{"formula": "gas-phase dissociative electron attachment e⁻ + InCpMe2 → InMe2 + Cp⁻", "xc": "r²SCAN-D4//ωB97X-D3(BJ)", "remark": "not checked against measurements", "thermochemical threshold at 0 K [eV]": 0.75}
{"formula": "gas-phase dissociative electron attachment e⁻ + GeCl2(NMe2)2 → GeCl(NMe2)2 + Cl⁻", "xc": "ωB97M-V//ωB97X-D3(BJ)", "remark": "not checked against measurements", "thermochemical threshold at 0 K [eV]": 0.50}
{"formula": "gas-phase reaction e + Mo(CO)2(N2) → N2⁺ + Mo(CO)2 + 2e", "xc": "B2GP-PLYP-D3(BJ)//ωB97X-D3(BJ)", "remark": "not checked against measurements; a ground state's spin is unsure", "thermochemical threshold at 0 K [eV]": 17.03}
{"formula": "gas-phase ion-pair formation e⁻ + GaHMeCl → GaHCl⁺ + CH3⁻ + e⁻", "xc": "ωB97M-V//ωB97X-D3(BJ)", "remark": "not checked against measurements", "thermochemical threshold at 0 K [eV]": 10.65}
{"formula": "gas-phase dissociative electron attachment e⁻ + PtMe3(OH) → PtMe2(OH)⁻ + CH3", "xc": "B2GP-PLYP-D3(BJ)//ωB97X-D3(BJ)", "remark": "not checked against measurements", "thermochemical threshold at 0 K [eV]": -0.13}
{"formula": "the gas-phase dissociative electron attachment e⁻ + WF3(NH2) → WF3 + NH2⁻", "xc": "PBE0-D3(BJ)//ωB97X-D3(BJ)", "remark": "not checked against measurements; a ground state's spin is unsure", "thermochemical threshold at 0 K [eV]": 3.01}
{"formula": "gas-phase dissociative ionization e⁻ + TaMe → Ta⁺ + CH3 + 2 e⁻", "xc": "B2GP-PLYP-D3(BJ)//ωB97X-D3(BJ)", "remark": "not checked against measurements; an atom's spin-orbit lowering may be too small", "thermochemical threshold at 0 K [eV]": 10.09}
{"formula": "gas-phase dissociative electron attachment e⁻ + Hf(NMe2)2(OH)2 → Hf(NMe2)2(OH)⁻ + OH", "xc": "ωB97M-V//ωB97X-D3(BJ)", "remark": "not checked against measurements", "thermochemical threshold at 0 K [eV]": 5.50}